Simulation summary

compound; space group; system; theory; lattice thermal conductivity along the a axis within a single 100 nm grain [W/(m·K)]; κ_L ∥ b (within one 100 nm grain) [W/(m·K)]; lattice thermal conductivity along the c axis within a single 100 nm grain [W/(m·K)]
Mg1 Se3 Zr1; P21/m; calculated at 600 K; r²SCAN+rVV10; 0.69; 1.5; 0.96